Computed values

With rVV10, we obtain for CaClI [C2/m] (at 1 GPa) (remark: without LO-TO splitting) a highest phonon wavenumber at q = 0 (without LO–TO splitting) of 245 1/cm.